Simulation summary

orthorhombic lutetium monosilicide in Cmcm, No. 63, Si-rich by 0.2 at.% / r2SCAN + transition-state theory with r2SCAN vibrations (remark: this method missed its lab check on diffusion in compounds; a lower path may exist) / E_a of the net-transport (non-tracer) diffusivity of Lu along b at 300 °C 2.44 eV / base-10 logarithm of the net-transport diffusion coefficient of lutetium along [010], as distinct from its tracer value, in cm²/s at 100 °C -38.0 / base-10 logarithm of the net-transport diffusion coefficient of lutetium along [010], as distinct from its tracer value, in cm²/s at 300 °C -26.5 / base-10 logarithm of the net-transport diffusion coefficient of lutetium along [010], as distinct from its tracer value, in cm²/s at 400 °C -23.3 / pre-exponential factor of the net-transport (non-tracer) diffusion coefficient of Lu along the b axis 8e-06 cm²/s / b-axis diffusion activation volume of Lu for net transport, not tracer diffusion 1.26 atomic volumes